α-alumina (R3̄c, No. 167), carbon-carbon pair (C_Al–C_Al), charge +2, atom: Al with 6 O at 1.79 to 2.26 Å, 3.1 Å from the defect by HSE06 ΔSCF on r²SCAN geometries (remark: such values missed their lab check, which had only other elements) => Al 2p core-level shift relative to the perfect crystal 0.80 eV